First-principles data

* trigonal GaPbTlF6 (P312): r2SCAN shifted to the HSE06 gap with spin–orbit coupling ordinary-ray index of refraction at a wavelength of 589 nm 1.68, refractive index along the c axis at 589 nm 1.64
* Co2Ni8Pt (C2/m): r2SCAN enthalpy of formation -0.03 eV atom⁻¹